r2SCAN+D3(BJ)-ATM gives Cs₂TeCl₄I₂(101) (I4/mmm, tetragonal) (12.5 Å thick film) an ionization potential of 5.93 eV.
HISS predicts that the (010) surface of SrCaO4 (C2/m) (4.7 Å film) has an ionization potential of 5.24 eV.
HSE06 hybrid DFT gives a (11-20) film of Ca2SF2 (about 10 Å thick (on the ordered crystal's own axes)) an ionization potential of 5.23 eV.
optB88-vdW gives a 2D form of ordered In₀.₅Ga₀.₅S₀.₅Te₀.₅ (R3m, rhombohedral) (layer count 2) (remark: doubtful) an ionization potential of 6.23 eV.
r2SCAN meta-GGA predicts that the (010) surface of TlF3 (Pnma) (10.6 Å film) has an ionization potential of 10.07 eV.
r2SCAN meta-GGA predicts that SrAs(100) (Immm, orthorhombic) (11.4 Å thick film) has an ionization potential of 2.98 eV.
GGA-PBEsol predicts that ordered Cd₀.₂Hg₀.₈Se₀.₈Te₀.₂(100) (I-4m2, tetragonal) (8.8 Å thick film) has an ionization potential of 5.15 eV.
HSE12 predicts that alpha-TeVO₄(001) (18.1 Å thick film) has an ionization potential of 7.10 eV.
GGA-PBEsol predicts that a 2D form of HfTeSe₄ has an ionization potential of 5.62 eV.
HSE06 hybrid DFT predicts that ordered Ga₀.₂Al₀.₈N(100) (I-4, tetragonal) (7.0 Å thick film) has an ionization potential of 6.45 eV.
DFT-LDA gives the (11-20) surface of Na4AgI5 (R-3m) (4.5 Å film) an ionization potential of 5.39 eV.
rVV10 gives a 2D form of MoTe₂ (molybdenum ditelluride) (P-6m2, hexagonal) (layer count 2) an ionization potential of 5.00 eV. Measurements on MoTe2 (P63/mmc) find an ionisation energy of 4.9 eV ((0001) face, photoemission).
DFT-LDA predicts that ordered In₀.₂₅Al₀.₇₅Sb(010) (Cm, monoclinic) (8.9 Å thick film) has an ionization potential of 4.89 eV.
GGA-PBEsol gives the (100) surface of Sn2SiGe3 (I-4m2) (6.3 Å film, hydrogen-capped) an ionization potential of 4.48 eV.
HSE06 hybrid DFT predicts that BaCu₂Se₂(11-20) (P-3m1, trigonal) (6.3 Å thick film) has an ionization potential of 3.95 eV.
N12 gives the (010) surface of MgCd2Se3 (Imm2) (12.8 Å film) an ionization potential of 5.71 eV.
HISS predicts that a 2D form of ordered ReS₀.₅Se₀.₅Te (P-1, triclinic) (layer count 3) has an ionization potential of 5.50 eV.
HSE12 gives a sheet of NiO2 (R-3m) (2 layers) an ionization potential of 10.08 eV.
rVV10 gives a sheet of Hf3SnS8 (P2/m) (1 layer) an ionization potential of 6.66 eV.
HSE06 hybrid DFT gives the (100) surface of Hg2ZnS3 (Cmc21) (12.1 Å film) an ionization potential of 6.33 eV.
DFT-LDA gives MgCd₂O₃(010) (Cc, monoclinic) (10.4 Å thick film) an ionization potential of 5.84 eV.
r2SCAN meta-GGA predicts that ordered In₀.₅Ga₀.₅P(11-20) (P3m1, trigonal) (6.0 Å thick film) has an ionization potential of 5.74 eV.
GGA-PBEsol gives RbAgC₂(110) (P4/mmm, tetragonal) (9.5 Å thick film) an ionization potential of 4.98 eV.
DFT-LDA gives a thin film exposing the (10-11) face of AlP₃ (film thickness ~10 Å) an ionization potential of 4.80 eV.
PBEsol+D3(BJ) gives ordered Mg₀.₅Cd₀.₅S₀.₇₅Se₀.₂₅(010) (Cm, monoclinic) (6.2 Å thick film) an ionization potential of 5.99 eV.
TASK predicts that a (001)-oriented surface of BaSnF₆ (barium hexafluorostannate) (Fm-3m, cubic) (13.6 Å thick film) has an ionization potential of 9.21 eV.
r2SCAN meta-GGA gives a (010)-oriented surface of VO₂ (vanadium dioxide) (Cmcm, orthorhombic) (10.4 Å thick film) an ionization potential of 3.77 eV.
r2SCAN meta-GGA predicts that Ca₂RhF₈(001) (C2/m, monoclinic) (8.5 Å thick film) has an ionization potential of 6.44 eV.
r2SCAN meta-GGA gives ordered Ga₀.₂₅Al₀.₇₅As₀.₅Sb₀.₅(11-20) (P3m1, trigonal) (6.3 Å thick film) an ionization potential of 5.33 eV.
GGA-PBEsol predicts that a thin film exposing the (010) face of Tl₄InI₅ (≈10 Å thick, In → Na substitution at the outermost In sites) has an ionization potential of 5.01 eV.
HSE06 hybrid DFT gives the (100) surface of Mg2CuInS4 (I-42m) (8.4 Å film) an ionization potential of 5.80 eV.
DFT-LDA gives the (010) surface of In3Ga2As4Sb (Cm) (8.5 Å film) an ionization potential of 5.04 eV.